First-principles data

* Ag1 C2 O2 [P2₁/c, No. 14]: mBEEF (remark: doubtful: it includes the strain energy of another functional's geometry) formation energy -0.50 eV per atom